Crystal & Space group & System & Theory & Result \\
\hline
AgCu4AuSn2 & Pmm2 & - & PET-OMat-S (machine-learned potential) & lowest optical-branch frequency at the BZ center (negative for an imaginary mode) 48.44 cm^-1 \\
orthorhombic Sc₄Te₃Se & Cmmm & [100] axis strained uniaxially by +1.2% & SCAN & density of electronic states g(E) within roughly 0.2 eV on either side of the Fermi level 0.622 states/eV per atom \\
trigonal SnMg₄SiO₈ & P3m1 & - & BLYP+D3 & theoretical E_gap 2.78 eV \\
Mg2HfPO6 & R3 & - & r2SCAN+rVV10 & theoretical E_gap 0.00 eV \\
orthorhombic CuCoNi₄Ru₂ & C222 & using the Ru₂Ir₄CoCu cell parameters & HSE06 & net spin moment 1.24 μB/atom \\
triclinic Ni₄Rh₃PdAs₂P₂ & P1 & - & HSE12 & density of electronic states g(E) within roughly 0.4 eV on either side of the Fermi level 0.226 states/eV per atom \\
tetragonal InAlPt & P4/nmm & [100] axis strained uniaxially by +1.5% & PBEsol & mean atomic volume 19.3 A^3/atom \\
Sr2IrPt & R3m & - & LDA & density of electronic states g(E) within roughly 0.2 eV on either side of the Fermi level 0.699 states/eV per atom; mean Fermi speed 3.259 10⁵ m/s \\